{"compound": "HfCo6BP3", "space_group": "P-6m2", "method": "r²SCAN", "G [GPa]": 124.7, "Young's modulus [GPa]": 320}
{"compound": "EuNi4Cu intermetallic", "space_group": "P63/mmc", "method": "r2SCAN+U, with Eu²⁺ and U = 5 eV", "bottom of the unoccupied 4f states (r2SCAN+U) [eV]": 8.8, "position of the highest occupied 4f level (r2SCAN+U) [eV]": -0.6}